First-principles data

Formula; System; Functional; Remark; Result
non-crystalline In–Ga–Zn oxide with [In]:[Ga]:[Zn] = 2:3:1; "Zn atom (neighbours O at 1.88, 1.94, 1.97 and 2.07 Å; nearest metal Zn at 2.65 Å; 2.69 Å from the defect) at interstitial H (charge +1; as a hydroxyl; nearest metals Zn at 2.5 Å, In at 2.7 Å, Zn at 2.7 Å, In at 2.8 Å and Ga at 3.1 Å)"; HSE06 ΔSCF on r²SCAN geometries; "not checked against measurements; a learned potential made the glass; includes a lasting rearrangement of the glass; without the cell's charged background, about 0.2 eV higher per unit of positive charge"; Zn 2p binding energy relative to the average for zinc in the defect-free film -0.25 eV
amorphous ternary oxide containing indium and zinc in a mole ratio of 1 to 2; "Zn atom (neighbours O at 1.94, 1.97 and 1.98 Å; H at 1.66 Å; nearest metal Zn at 2.86 Å; 1.66 Å from the defect) at an O vacancy holding one H (charge -1; as H on metal; the missing O was bonded to 2 In and 2 Zn; nearest metals Zn at 1.9 Å, In at 2.1 Å, Zn at 2.4 Å, In at 2.5 Å and Zn at 2.9 Å)"; r²SCAN ΔSCF; "not checked against measurements; a learned potential made the glass; it may ionize in a larger cell; metals trap two of the electrons, and in HSE06 such forms are almost never as stable as charge +1; includes a lasting rearrangement of the glass; without the cell's charged background, about 0.2 eV higher per unit of positive charge"; Zn 2p binding energy relative to the average for zinc in the defect-free film 0.27 eV
amorphous ternary oxide containing gallium and zinc in a mole ratio of 1 to 2; "Zn atom (with a share of the trapped electrons; neighbours O at 1.92, 2.03 and 2.25 Å; nearest metal Ga at 2.37 Å; 2.36 Å from the defect) at interstitial H (charge -1; as a hydroxyl; nearest metals Zn at 2.3 Å, Zn at 2.4 Å, Zn at 2.4 Å, Zn at 2.7 Å and Ga at 2.9 Å)"; r²SCAN ΔSCF; "not checked against measurements; a learned potential made the glass; it may ionize in a larger cell; metals trap two of the electrons, and in HSE06 such forms are almost never as stable as charge +1; includes a lasting rearrangement of the glass; without the cell's charged background, about 0.2 eV higher per unit of positive charge"; Zn 2p binding energy relative to the average for zinc in the defect-free film -0.16 eV
amorphous ternary oxide containing indium and zinc in a mole ratio of 1 to 1; "Zn atom (neighbours O at 1.99, 2.01, 2.03 and 2.08 Å; nearest metal Zn at 2.96 Å; 2.26 Å from the defect) at interstitial H (charge +1; as a hydroxyl; nearest metals Zn at 2.3 Å, Zn at 2.3 Å, Zn at 2.6 Å, In at 2.6 Å and In at 2.8 Å)"; r²SCAN ΔSCF; "not checked against measurements; a learned potential made the glass; without the cell's charged background, about 0.2 eV higher per unit of positive charge"; Zn 2p binding energy relative to the average for zinc in the defect-free film 0.47 eV
amorphous ternary oxide containing indium and zinc in a mole ratio of 1 to 5; "Zn atom (neighbours O at 1.91, 1.93 and 2.02 Å; H at 1.71 Å; nearest metal Zn at 2.72 Å; 1.71 Å from the defect) at interstitial H (charge -1; as H on metal; nearest metals Zn at 1.7 Å, In at 1.9 Å, Zn at 2.7 Å, Zn at 2.8 Å and Zn at 3.0 Å)"; r²SCAN ΔSCF; "not checked against measurements; a learned potential made the glass; usually not the lowest form at this charge; includes a lasting rearrangement of the glass; without the cell's charged background, about 0.2 eV higher per unit of positive charge"; Zn 2p binding energy relative to the average for zinc in the defect-free film 0.12 eV
non-crystalline In–Ga–Zn oxide with [In]:[Ga]:[Zn] = 1:4:1; "Zn atom (neighbours O at 1.99, 2.04, 2.04, 2.07 and 2.08 Å; nearest metal Ga at 2.94 Å), melt-quench model no. 5, without defects"; LAK ΔSCF on r²SCAN geometries; "not checked against measurements; a learned potential made the glass"; Zn 2p binding energy relative to the average for zinc in the defect-free film -0.64 eV
amorphous In-Ga-Zn oxide (In:Ga:Zn = 1:3:6); "Zn atom (neighbours O at 1.90, 1.91, 1.92 and 2.33 Å; nearest metal Zn at 2.76 Å; 2.14 Å from the defect) at an O vacancy (charge +2; the missing O was bonded to 1 Ga and 3 Zn; nearest metals Zn at 2.0 Å, Zn at 2.1 Å, Zn at 2.1 Å, Ga at 2.5 Å and Zn at 3.2 Å)"; r²SCAN ΔSCF; "not checked against measurements; a learned potential made the glass; without the cell's charged background, about 0.2 eV higher per unit of positive charge"; Zn 2p binding energy relative to the average for zinc in the defect-free film 0.10 eV
amorphous Al2O3 film on amorphous In3GaZn2O8; "Zn atom (bonded to 4 O at 1.90 to 2.12 Å; 4.5 Å from the defect's centre; 3.6 Å into the amorphous In3GaZn2O8 from the interface) at an O vacancy (charge 0; 1.1 Å into the amorphous In3GaZn2O8 from the interface) in a stack"; r²SCAN ΔSCF on HSE06 geometries; "atoms' shifts narrowly missed their lab check; one small model of the interface; includes a wider rearrangement of the stack; atoms move off their sites"; change in the same atom's Zn 2p binding energy on introducing the defect -0.08 eV
amorphous In-Zn oxide (In:Zn = 1:3); "Zn atom (with a share of the trapped electrons; neighbours O at 1.94 and 2.10 Å; H at 1.89 Å; nearest metal Zn at 2.47 Å; 1.53 Å from the defect) at an O vacancy holding one H (charge -1; as H on metal; the missing O was bonded to 1 In and 3 Zn; nearest metals Zn at 1.5 Å, Zn at 1.9 Å, In at 2.2 Å, Zn at 2.7 Å and Zn at 2.9 Å)"; r²SCAN ΔSCF; "not checked against measurements; a learned potential made the glass; it may ionize in a larger cell; metals trap two of the electrons, and in HSE06 such forms are almost never as stable as charge +1; without the cell's charged background, about 0.2 eV higher per unit of positive charge"; Zn 2p binding energy relative to the average for zinc in the defect-free film 0.21 eV
non-crystalline In–Ga–Zn oxide with [In]:[Ga]:[Zn] = 1:1:2; "Zn atom (neighbours O at 1.99, 1.99 and 2.02 Å; H at 1.66 Å; nearest metal Zn at 2.66 Å; 1.66 Å from the defect) at an O vacancy holding one H (charge -1; as H on metal; the missing O was bonded to 2 Ga and 1 Zn; nearest metals Ga at 1.5 Å, Ga at 1.7 Å, Zn at 2.1 Å, Zn at 3.2 Å and Zn at 3.4 Å)"; r²SCAN ΔSCF; "not checked against measurements; a learned potential made the glass; metals trap two of the electrons, and in HSE06 such forms are almost never as stable as charge +1; without the cell's charged background, about 0.2 eV higher per unit of positive charge"; Zn 2p binding energy relative to the average for zinc in the defect-free film 0.13 eV
non-crystalline In–Ga–Zn oxide with [In]:[Ga]:[Zn] = 1:3:2; "Zn atom (neighbours O at 1.92, 1.97, 2.00 and 2.20 Å; nearest metal Ga at 2.89 Å; 2.12 Å from the defect) at an O vacancy (charge +2; the missing O was bonded to 2 Ga and 1 Zn; nearest metals Ga at 1.9 Å, Zn at 2.1 Å, Ga at 2.6 Å, Ga at 3.2 Å and Zn at 3.3 Å)"; HSE06 ΔSCF on r²SCAN geometries; "not checked against measurements; a learned potential made the glass; without the cell's charged background, about 0.2 eV higher per unit of positive charge"; Zn 2p binding energy relative to the average for zinc in the defect-free film 0.77 eV
amorphous In-Ga-Zn oxide (In:Ga:Zn = 5:1:6); "Zn atom (neighbours O at 1.91, 1.95 and 2.00 Å; H at 1.71 Å; nearest metal Ga at 2.82 Å; 1.71 Å from the defect) at an O vacancy holding one H (charge -1; as H on metal; the missing O was bonded to 2 In and 2 Zn; nearest metals Zn at 1.8 Å, In at 1.9 Å, In at 1.9 Å, Zn at 2.5 Å and Zn at 3.1 Å)"; HSE06 ΔSCF on r²SCAN geometries; "not checked against measurements; a learned potential made the glass; the structure isn't a minimum in HSE06; metals trap two of the electrons, and in HSE06 such forms are almost never as stable as charge +1; without the cell's charged background, about 0.2 eV higher per unit of positive charge"; Zn 2p binding energy relative to the average for zinc in the defect-free film 0.48 eV